Calculated properties

When trigonal CaSb2O6 (10-12) contacted by tetragonal In (001) is calculated with r2SCAN+rVV10 with HSE06 band edges (remark: this method failed a lab check: a barrier's change between two metals on one substrate), the barrier height ΦBn is 0.50 eV and the barrier height ΦBp is 4.31 eV. We ran r2SCAN+rVV10 with HSE06 band edges on monoclinic PbTi3O7 (100) contacted by cubic Ir (110) (remark: this method failed a lab check: a barrier's change between two metals on one substrate) and found that its barrier height ΦBn is 1.00 eV and its barrier height ΦBp is 2.29 eV. We ran r2SCAN+rVV10 with HSE06 band edges on tetragonal BaSrTi2O6 (110) [perovskite (100)] contacted by rhombohedral Sb (01-15) (remark: this method failed a lab check: a barrier's change between two metals on one substrate) and found that its barrier height ΦBn is 0.50 eV and its barrier height ΦBp is 2.81 eV. We ran r2SCAN with HSE06 band edges on the interface between AuIn2 and 3C-SiC (110) (remark: this method failed its lab check) and found that its barrier height ΦBn is 0.69 eV and its barrier height ΦBp is 1.53 eV. We ran r2SCAN with HSE06 band edges on the interface between Zr5Ge3 and O-terminated diamond (111) (remark: this method failed its lab check) and found that its barrier height ΦBn is 3.45 eV and its barrier height ΦBp is 1.85 eV. We ran r2SCAN with HSE06 band edges on ScNi2Ga on SiGe(110) (remark: this method failed its lab check) and found that its barrier height ΦBn is 0.50 eV and its barrier height ΦBp is 0.54 eV. We ran r2SCAN with HSE06 band edges on the interface between Y3Si5 and InGaAs2 (110) (remark: this method failed a lab check: a barrier's change between two contacts on one III–V crystal; this method failed a lab check: a barrier's change between two nitrides or other such compounds on Si or Ge) and found that its barrier height ΦBn is 0.06 eV and its barrier height ΦBp is 0.45 eV. When the interface between ZrRh3 and ZnO (0001) is calculated with r2SCAN with HSE06 band edges (remark: this method failed its lab check), the barrier height ΦBn is -0.86 eV and the barrier height ΦBp is 3.35 eV. We ran r2SCAN with HSE06 band edges on the interface between WSi2 and AlGaAs2 (110) (remark: this method failed a lab check: a barrier's change between two contacts on one III–V crystal; this method failed a lab check: a barrier's change between two nitrides or other such compounds on Si or Ge) and found that its barrier height ΦBn is 0.87 eV and its barrier height ΦBp is 0.87 eV. When the interface between CoZn13 and Si (110) is calculated with r2SCAN with HSE06 band edges (remark: this method failed its lab check), the barrier height ΦBn is 0.53 eV and the barrier height ΦBp is 0.59 eV. When the interface of NiSi(010) on Si(001) is calculated with r2SCAN meta-GGA (remark: an idealized interface; this method failed its lab check), the Schottky barrier height for electrons, φBn is 0.51 eV and the SBH for holes is 0.27 eV. We ran r2SCAN+rVV10 with HSE06 band edges on orthorhombic Zn2SnO4 (010) [spinel (110)] contacted by rhombohedral LiPb (11-20) (remark: this method failed a lab check: a barrier's change between two metals on one substrate) and found that its barrier height ΦBn is 0.03 eV and its barrier height ΦBp is 2.79 eV. When the interface between Pt2Si and AlP (110) is calculated with r2SCAN with HSE06 band edges (remark: this method failed a lab check: a barrier's change between two contacts on one III–V crystal; this method failed a lab check: a barrier's change between two nitrides or other such compounds on Si or Ge), the barrier height ΦBn is 0.90 eV and the barrier height ΦBp is 1.36 eV. When Fm-3m ScS(100) on Fm-3m ScN(100) is calculated with r2SCAN+rVV10 with HSE06 band edges (remark: this method failed a lab check: a barrier's change between two metals on one substrate), the barrier height ΦBn is -0.12 eV and the barrier height ΦBp is 1.04 eV. We ran r2SCAN with hybrid band edges on the GaN/a-Er0.5Si0.5O1.07N0.46 interface (remark: a learned potential made the glass; this method failed a lab check: barrier for electrons; 4f levels left out) and found that its conduction band lineup (Er0.5Si0.5O1.07N0.46 measured from GaN) is 2.121 eV. We ran r2SCAN with HSE06 band edges on the interface between PtGa2 and Si (111) (remark: this method failed its lab check) and found that its barrier height ΦBn is 0.72 eV and its barrier height ΦBp is 0.39 eV.